When Cs2TlCd2Cl7 (cesium thallium cadmium chloride) (I4/mmm) is calculated with r2SCAN+rVV10, the VBM-referenced center of mass of the occupied Cd 4d partial DOS is -6.64 eV, the occupation n_3p per Cl atom is 5.7 and the VBM-referenced center of mass of the occupied Cl 3p partial DOS is -1.22 eV.
When Bi2 Er1 I1 O4 (P4/mmm) is calculated with r²SCAN, the avg. Bader charge (Er) is 2.26 e, the avg. Bader charge (Bi) is 1.83 e, the avg. Bader charge (O) is -1.32 e and the avg. Bader charge (I) is -0.65 e.
When Br1 I7 Sc3 (P3m1) is calculated with r2SCAN+rVV10, the dNN(Sc–Br) is 2.77 Å and the dNN(Sc–I) is 2.88 Å.
We ran r²SCAN on the Ca-Pd-Au compound Ca2Pd5Au4 (Fmmm) and found that its color coordinate L* is 79, its CIELAB red-green coordinate a* is -1, its color parameter b* is 3 and its C* value in CIELAB color space is 3.
We ran r²SCAN on Ca2Ir3O9 (calcium iridium oxide) (Im-3) and found that its d ln μ/d ln V of the magnetic moment μ is 1.98 and its K is 98.9 GPa.
We ran r²SCAN on the Nb-Mn-Pt compound NbMn2Pt (P4/mmm) and found that its optical reflectivity R at 450 nm is 57 %, its optical reflectivity R at 550 nm is 57 %, its optical reflectivity R at 633 nm is 57 % and its optical reflectivity R at 650 nm is 57 %.
When the Zr-Ni-Sn compound Zr2Ni3Sn2 (R3m) is calculated with r²SCAN (remark: metallic, and in good metals electrons carry most of the heat), the K/G is 2.53, the P-wave velocity VP is 5.09 km/s, the vt is 2.59 km/s, the Debye sound velocity vD is 2.90 km/s, the Debye temperature θD is 336 K and the lower limit of lattice thermal conductivity is 0.86 W m⁻¹ K⁻¹.
When Fr2NaAlSb2 (francium sodium aluminum antimonide) (Ibam) is calculated with r2SCAN+rVV10, the Vzz(Al) is 0.10 ×10²¹ V/m², the quadrupole asymmetry parameter for aluminum is 0.31, the Al NQCC (absolute value) is 0.356 MHz, the highest Al NQR frequency is 0.105 MHz, the Vzz(Sb) is -13.6 ×10²¹ V/m² and the quadrupole asymmetry parameter for antimony is 0.35.
We ran r²SCAN on La2Rh3CuGe4 (lanthanum rhodium copper germanide) (P-4m2) and found that its resistivity–mean free path product along the worst axis is 34.2 ×10⁻¹⁶ Ω m².
We ran r²SCAN on FeNi6Zn2 (P-62m) and found that its interband part of Im ε(ω) at a photon energy of 3 eV is 11 and its interband part of Im ε(ω) at a photon energy of 5 eV is 7.1.
When LiTlPuCl5 (lithium thallium plutonium chloride) (C2/c) is calculated with r2SCAN+U, the total magnetic moment per atom is 0.62 μ_B/atom.
We ran r²SCAN on ScZrP (scandium zirconium phosphide) (Pnma) and found that its resistivity–mean free path product along the worst axis is 31.0 ×10⁻¹⁶ Ω m² and its degree of transport spin polarisation is 11 %.